First-principles data

Within r²SCAN+rVV10//rev-vdW-DF2, the reaction (MeCp)* + O* → cyclo[C(CH2)CHCHCHCH]* + OH* on Ru(0001) (remark: not checked against measurements) is found to have a reaction energy at infinite separation of the adsorbed species of 0.14 eV.